Calculations on the Ca-Zn-Ga compound Ca₃Zn₂Ga₂ (C2/m) with r2SCAN+rVV10 yield a ρ of 4.03 g/cm^3, an energy relative to competing phases of 13 meV atom⁻¹, a cohesion energy of 2.73 eV/atom and a DOS(E_F) of 0.38 per eV per atom.

With DFT-r2SCAN, we obtain for the Lu-Mo-Ga compound LuMo₂Ga₄ (I4/mmm) a ρ of 9.31 g/cm^3, an energy relative to competing phases of 0 meV atom⁻¹, a cohesion energy of 4.23 eV/atom and a DOS(E_F) of 0.44 per eV per atom.